PBEsol+DMFT predicts that Sc replacing Cr (Sc(Cr)) in AlB2-type CrB₂ (1 of 8 replaced) has a highest long-lived on-site d-electron moment in the paramagnetic (PM) phase of 1.137 Bohr magnetons and a largest instantaneous d-shell moment m_inst of 2.173 Bohr magnetons.
r2SCAN meta-GGA predicts that an InBiTe₂(112̄0) slab (space group R3̄m) (6.7 Å thick film) has a surface energy per unit area of 0.4 J/m^2.
DFT (PBEsol) gives Ga replacing Au (Ga(Au)) in CaPd₂Au₄ (space group I4/mmm) (1 of 16 replaced) a density of states N(E) averaged over approximately EF ± 0.4 eV of 0.355 states/eV per atom.
DFT (PBEsol) gives Mo₅B₂P (space group I4/mcm) a density of states N(E) averaged over approximately EF ± 0.4 eV of 0.647 states/eV per atom.
DFT (PBEsol) predicts that a thin (101)-oriented layer of FePt₄Pd (approx. thickness 11 Å, Co instead of the outermost Pt) has a total magnetic moment per atom of 1.0 μ_B/atom.
r2SCAN meta-GGA predicts that a Ba₂ScO₄(100) slab (space group I4/mmm) (10.3 Å thick film) has a nearest-neighbor distance averaged over all atoms of 2.246 Å, a film thickness t from the outermost nuclear positions of 8.463 Å and a shortest nearest-neighbor distance of 1.993 Å.
HSE06 hybrid DFT predicts that a (010) film of Ni2GaP (about 8 Å thick (on the ordered crystal's own axes), with As for the outermost P) has a calculated band gap of 0.0 eV.
r2SCAN meta-GGA gives a neutral O vacancy in RbLuO2 (space group P63/mmc) (32-atom cell) an average outward relaxation of the first-neighbor shell around the defect of 0.044 Å and a maximum change in position of a host atom of 0.060 Å.
OFR2 predicts that ScTe₄ (space group P4/mcc) has a density of states N(E) averaged over approximately EF ± 0.2 eV of 0.344 states/eV per atom.
DFT-LDA predicts that an atomically thin sheet of Ta₂TiPt₂Se₁₀ (space group Cm) (1L nanosheet) has an electron work function of 5.3 eV.
HSE06 hybrid DFT predicts that a neutral missing Y atom (v(Y)) in Y₂MnNiO₆ (space group C2/m) (supercell size: 40 atoms, reference: pure elements) (remark: doubtful: it includes the strain energy of another functional's geometry) has a ΔEf of 13.6 eV.
DFT (PBEsol) predicts that ZrW₂MoN₂ (space group P4mm) has an average volume per atom of 13 A^3/atom.